With r²SCAN, we obtain for Na$_{3}$PO$_{2}$S$_{2}$ in Pbca, no. 61 an electron mass (along c) of 0.36 m_e, an electron mass (along b) of 0.49 m_e and an electron mass (along a) of 0.80 m_e.